Computed values

DFT (r2SCAN) run on Si dangling bond (backed by two Si and one O) with added F near the interface of Al-doped HfO2/SiO2 on Si(001), 0.5 Å into the Si from interface 4, the lower (001) face of Si against SiO2 (remark: one site in one model; the site was built around H, so may be tight; a lower structure may be missing; not checked against measurements) finished: binding energy (positive = bound) relative to interstitial F located 6.6 Å into the Si, with the Fermi level at the Si valence band maximum = 3.19 eV, Eb (relative to F_i at 6.6 Å depth in Si, EF = EV + Eg/2 of Si, positive if bound) = 3.57 eV, Eb (relative to F_i at 6.6 Å depth in Si, EF = EC of Si, positive if bound) = 3.62 eV